Computed values

La6Ge2PS3 in C2/m by r²SCAN+rVV10 → mean interband ε2 from 800 to 2500 nm 8.0